First-principles data

Tricarbonyl(cycloheptatriene)molybdenum adsorbed on amorphous Al2O3 surface with an OH density of 7.2 nm⁻² (1.11 nm² cell) was studied in transition-state theory on rev-vdW-DF2//r2SCAN+rVV10 (remark: not checked against measurements; one patch of a glass that a learned potential made; the slab has a lower form), where its Arrhenius activation energy of molecular desorption (250 °C) equals 0.88 eV, its log10 of the rate constant of molecular desorption in s⁻¹ (150 °C) equals 8.4, its log10 of the rate constant of molecular desorption in s⁻¹ (250 °C) equals 10.4, its log10 of the rate constant of molecular desorption in s⁻¹ (350 °C) equals 11.8 and its log10 of the rate constant of molecular desorption in s⁻¹ (450 °C) equals 12.7. MoOCl4 adsorbed on a full inhibitor layer of acetic acid (bound by AcOH → C2H3O2* + ½ H2; 5.6 per nm²) on pristine TiN(100) (1.78 nm² cell) was studied in transition-state theory on optB88-vdW//r2SCAN+rVV10 (remark: not checked against measurements; each molecule is taken to wait as the bound ion; the adsorbed precursor is ionized, so this holds only at about one per cell; with estimated vibrations), where its Arrhenius activation energy of molecular desorption (400 °C) equals 1.83 eV, its log10 of the rate constant of molecular desorption in s⁻¹ (250 °C) equals -1.1, its log10 of the rate constant of molecular desorption in s⁻¹ (400 °C) equals 2.9 and its log10 of the rate constant of molecular desorption in s⁻¹ (550 °C) equals 5.3. Tris(tert-butoxy)(hydroxy)silane adsorbed on model SiOCH: methylated a-SiO2, 2.8 Si-CH3 nm⁻², 1.4 OH nm⁻² (1.45 nm² cell) was studied in transition-state theory on HSE06-D3(BJ)//r2SCAN+rVV10 (remark: not checked against measurements; one patch of a glass that a learned potential made; the slab may have a lower form), where its Arrhenius activation energy of molecular desorption (250 °C) equals 1.09 eV, its log10 of the rate constant of molecular desorption in s⁻¹ (150 °C) equals 7.0, its log10 of the rate constant of molecular desorption in s⁻¹ (250 °C) equals 9.5, its log10 of the rate constant of molecular desorption in s⁻¹ (350 °C) equals 11.2 and its log10 of the rate constant of molecular desorption in s⁻¹ (450 °C) equals 12.3. SiH4 adsorbed on amorphous Si3N4 with 4.3 NH2 and 4.3 NH per nm² (1.16 nm² cell) was studied in transition-state theory on ωB97M-V//r2SCAN+rVV10 (remark: not checked against measurements; one patch of a glass that a learned potential made; the slab has a lower form), where its Arrhenius activation energy of molecular desorption (250 °C) equals 0.31 eV, its log10 of the rate constant of molecular desorption in s⁻¹ (150 °C) equals 11.0, its log10 of the rate constant of molecular desorption in s⁻¹ (250 °C) equals 11.7, its log10 of the rate constant of molecular desorption in s⁻¹ (350 °C) equals 12.2 and its log10 of the rate constant of molecular desorption in s⁻¹ (450 °C) equals 12.5.